Calculated properties

r2SCAN run on Pd2V3TeS6 (P-62m, hexagonal) finished: volumetric mass density = 5.69 g/cm^3, formation energy ΔE_cp relative to the most competing phases = 101 meV atom⁻¹, cohesive energy E_c = 4.35 eV per atom, DOS at the Fermi level = 0.50 per eV per atom
r²SCAN+U+rVV10 run on monoclinic MoO2 (P21/c), no spin finished: volumetric mass density = 6.49 g/cm^3, DOS at the Fermi level = 0.137 per eV per atom; vs experiment: MoO2 (tugarinovite, P21/c): density = 6.58 g/cm³ (calculated from X-ray cell)
r2SCAN run on Mn4As2S (I-4m2) finished: volumetric mass density = 4.58 g/cm^3, cohesive energy E_c = 3.69 eV per atom
r²SCAN+rVV10 run on LaCuOS (P4/nmm, tetragonal) finished: volumetric mass density = 6.25 g/cm^3, formation energy ΔE_cp relative to the most competing phases = -29 meV atom⁻¹, cohesive energy E_c = 5.87 eV per atom; vs experiment: density = 6.14 g/cm³ (measured density)
r²SCAN+rVV10 run on Cs2UHfTe6 (Fm-3m, cubic) finished: volumetric mass density = 6.29 g/cm^3, formation energy ΔE_cp relative to the most competing phases = 93 meV atom⁻¹, cohesive energy E_c = 3.91 eV per atom, DOS at the Fermi level = 0.33 per eV per atom
r2SCAN run on Nb3Ni4IrPt2 (C2/m, monoclinic) finished: volumetric mass density = 13.04 g/cm^3, formation energy ΔE_cp relative to the most competing phases = 36 meV atom⁻¹, cohesive energy E_c = 6.09 eV per atom, DOS at the Fermi level = 0.57 per eV per atom
r2SCAN run on K4LiTlO4 (I222, orthorhombic) finished: volumetric mass density = 4.00 g/cm^3, formation energy ΔE_cp relative to the most competing phases = 33 meV atom⁻¹, cohesive energy E_c = 3.17 eV per atom
r2SCAN run on CsAuGa (Cmce, orthorhombic) finished: volumetric mass density = 6.74 g/cm^3, cohesive energy E_c = 2.54 eV per atom, DOS at the Fermi level = 0.272 per eV per atom
r²SCAN+rVV10 run on Y7FeI12 (R-3, rhombohedral) finished: volumetric mass density = 5.02 g/cm^3, formation energy ΔE_cp relative to the most competing phases = -4 meV atom⁻¹, cohesive energy E_c = 4.00 eV per atom
r²SCAN+U run on Rb2CoMnO4 (I-4) finished: volumetric mass density = 4.53 g/cm^3, DOS at the Fermi level = 0.05 per eV per atom
r2SCAN run on Co5Mn3Te8 (P-4m2, tetragonal) finished: volumetric mass density = 5.46 g/cm^3, formation energy ΔE_cp relative to the most competing phases = 95 meV atom⁻¹, cohesive energy E_c = 3.42 eV per atom
r2SCAN run on matlockite-type BaBrF (P4/nmm) finished: volumetric mass density = 5.13 g/cm^3, formation energy ΔE_cp relative to the most competing phases = -66 meV atom⁻¹, cohesive energy E_c = 4.86 eV per atom; vs experiment: density = 4.96 g/cm³ (291 K)